Q: What does GGA-PBEsol give for the Co_Li defect in lithium nitrate [R-3c] (substituted fraction x = 1/8) (remark: doubtful)?
A: The substitution energy is 3.87 eV.

Q: What does GGA-PBEsol give for the (100) surface of Ti2VMoN2 [Imm2] (6.0 Å film)?
A: The density of states within about 0.2 eV of the Fermi level is 0.997 states/eV per atom.

Q: What does LDA (VWN) give for the (110) B2 GaCo surface (film thickness 4.1 Å) (remark: doubtful)?
A: The density of states within about 0.2 eV of the Fermi level is 1.626 states/eV per atom.

Q: What does PET-OMat-S (machine-learned potential) give for Fe2PtPd [Pmmm] (remark: without LO-TO splitting)?
A: The highest zone-center phonon frequency is 255 cm-1.